Calculated properties

GaN, P_N–Be_i pair, charge +1, spin 1/2, about Cs symmetry, nucleus: Ga with 4 N at 1.93 to 1.97 Å, 3.88 Å from the atom with the most spin by PBEsol on HSE06 geometries (remark: this charge is never the stable one) => quadrupole coupling eQVzz/h of ⁶⁹Ga 8.73 MHz, net spin on the atom (in its Voronoi cell) 0.006 electrons